low-cristobalite SiO$_{2}$(101) (single-silanol coverage: 4.9 nm⁻²), band of the symmetric C-H stretch of CH3 bonded to N (2 modes per cell) at the reacting site after the step O-HfCl3* + Me2NNH2 → O-HfCl2(NHNMe2)* + HCl (earlier: HfCl4 binds at O-H and loses Cl as HCl), 1.6 nm² supercell by GGA-PBEsol (remark: such values missed their lab check in r2SCAN+rVV10; the product may have lower forms) => intensity-weighted average harmonic wavenumber 2922 1/cm
amorphous Ga-Zn oxide (Ga:Zn = 2:1), O atom (bonded to 2 Ga and 1 Zn at 1.83 to 1.97 Å) (the higher in coupling of 2 such), defect-free, quenched sample 4 by LAK on r2SCAN geometries (remark: such values missed their lab check; a learned potential made the glass) => electric quadrupole coupling constant C_Q of the O-17 nucleus 5.44 MHz
amorphous indium-gallium oxide (1:5 In:Ga), O atom (bonded to 1 In and 2 Ga; 2.88 Å from the defect) at interstitial H (charge +1; as a hydroxyl; nearest metals Ga at 2.3 Å, Ga at 2.5 Å, In at 2.5 Å, Ga at 2.6 Å and Ga at 3.0 Å) by r²SCAN (remark: not checked against measurements; a learned potential made the glass; without the cell's charged background, about 0.2 eV higher per unit of positive charge; with the core hole its sign may differ) => initial-state O 1s binding energy relative to the average for oxygen in the defect-free film -0.10 eV, initial-state oxygen 1s core-electron binding energy minus that of the same atom without the defect -0.01 eV
sapphire (alumina), complex of a substitutional Hf impurity at the Al site and a substitutional La impurity at the Al site, lowest-energy structure taken separately for each charge by HSE (remark: not checked against measurements) => trap level E$_{t}$ − E$_{v}$ (+/0) 6.66 eV, pressure coefficient of ε(+1/0) − E$_{V}$ 11 meV/GPa, d[E$_{C}$ − ε(+1/0)]/dP 40 meV/GPa
AlN(10-10) with each surface Al terminated by one F and each surface N by one H, etch step *Al + *NH2 + HBr(g) → *Al-Br + NH3(g) (HBr turning NH2 into NH3; once the site has reacted with 1 HBr), 0.93 nm² supercell by RPBE//r2SCAN+rVV10 (remark: not checked against measurements; a higher saddle may lie on the way; a lower path may exist; includes a rearrangement after desorption; includes the relief of any strain from the step before; the reference surface relaxed to a lower form; the saddle covers only a later part of the step) => overall barrier height (greatest energy of any state above any preceding one, desorption steps included) 3.26 eV
glassy Ga$_{2}$O$_{3}$, O atom (bonded to 3 Ga at 1.80 to 1.99 Å), quenched sample no. 5, free of defects by LAK on r2SCAN geometries (remark: such values missed their lab check; a learned potential made the glass) => electric quadrupole coupling constant C_Q of the O-17 nucleus 3.06 MHz
amorphous HfO$_{2}$ with 6.7 OH groups/nm², C atom (in C9H21O3Ti; bonded to 3 H and C; one of 6 alike) of the adsorbed product of the step O-H* + Ti(OiPr)4 → O-Ti(OiPr)3* + iPrOH, coverage = 0.84/nm2 by HSE06 ΔSCF on r2SCAN+rVV10 geometries (remark: its lab check passed, but had no case like this; one small patch, and a learned potential made the glass; the product may have lower forms) => C 1s core-level binding energy (CLBE, from the surface's pre-adsorption vacuum level, aligned to one measured peak) 289.46 eV
reaction AlH(CH3)2* → Al(CH3)2* + H* on Al-terminated θ-CuAl2(001) precovered with 3.8 (Cp) per nm², 1.83 nm² surface supercell by rev-vdW-DF2 (remark: this method puts whole depositions too far uphill; the surface itself rearranges; an adsorbed state may be short-lived; the search may have missed a lower arrangement of the layer) => reaction energy with each species adsorbed separately 0.25 eV
gas-phase reaction cyclo[CH2CH2CHCHCHCHCHCH] → cyclo[CCHCH2CHCHCHCHCH] + H2 by ωB97M-V//PBE0-D3(BJ) (remark: not checked against measurements; a species has a lower, rearranged form) => reaction enthalpy at 298 K 120.0 kJ/mol
elementary step Rh(acac)(CO)$_{2}$(ads) → Rh(acac)(CO)(ads) + CO(ads) on CH$_{3}$-precovered Rh(111) (6.4 CH$_{3}$/nm²), 1.57 nm² cell, acac: acetylacetonate by harmonic transition-state theory on RPBE//rev-vdW-DF2 (remark: any barrier to entering the layer is left out; may be too fast, as any rise to the separated fragments isn't counted) => log10 of the probability of reaction per impinging gas molecule at 300 °C, provided the layer does not block it -6.1
reaction in which two HF molecules split the Si–O bond of Si(CH$_{3}$)(OH)$_{2}$–OSi(OH)$_{3}$ (a cluster model of a low-dielectric-constant organosilicate) in water, associative reaction path, 1 M etchant as a preformed complex, 3 added explicit waters by LC-ωPBE-D3(BJ)/SMD//B3LYP-D4 (remark: this method missed its lab check; in ωB97M-V/SMD it lies below a neighboring minimum, so is no barrier from that side) => Gibbs free energy of TS2 (Si–O bond cleavage with 2 H transfers) relative to the separated reactants at 25 °C 54.5 kJ/mol
Ir(111)-(2×2) with 0.25 ML of O in fcc sites, reacted SiH3(NMe2) (split into C2H7NSi (on Ir and O), H (on Ir) and OH (with O from the slab, with no bond to the surface)), coverage = 0.98/nm2 by r2SCAN on r2SCAN+rVV10 geometries (remark: other products may be lower) => Φ (with adsorbate) 5.05 eV
capacitor stack at 0 V (film: wurtzite Ga$_{0.67}$Sc$_{0.33}$N (0001), both electrodes: Hf (0001)), 8 cation layers thick, ordered alloy with zigzag minority-cation chains, hcp Hf strained to match the film, single domain by RPBE on r2SCAN+rVV10 geometries (remark: the same calculation in r2SCAN+rVV10 missed its lab check; an interface reacted; rough, as the potential in the film isn't linear; includes any change in the interface's bonding) => ferroelectric modulation of the electron barrier height (polarisation away from minus towards the electrode) -0.38 eV
otherwise H-saturated 4H-SiC(000-1), reaction PH3(g) → PH2* + H* (dissociative adsorption) at two neighbouring top atoms (bare C and bare C), surface cell area 0.98 nm² by r2SCAN+rVV10 => ZPE contribution to the surface reaction barrier E$_{a}$, referenced to the adsorbed reactant -0.06 eV, ΔZPE of the transition state relative to the separated reactants 0.08 eV, change in the pre-reaction adsorption energy on including ZPE 0.14 eV, ΔZPE of reaction (separated reactants → product) 0.17 eV
ZrB2 (P6/mmm), Mg on Zr's site by r²SCAN (remark: not checked against measurements; may not be converged with the cell's size) => Mg impurity formation energy, referenced to bulk Mg and bulk Zr 2.71 eV
pristine monoclinic ZrO$_{2}$(-111), F atom (in C4F4; bonded to C; F-C 1.30 Å) of reacted hexafluorobutadiene (split into C4F4 (on O and Zr) and 2 × F (on Zr)), coverage = 0.75/nm2 by HSE06 ΔSCF on r2SCAN+rVV10 geometries (remark: not checked against measurements; other products may be lower) => ΔBE F 1s vs. gaseous C$_{4}$F$_{6}$ reference (F bonded to C, r(F–C) 1.31 Å) -1.41 eV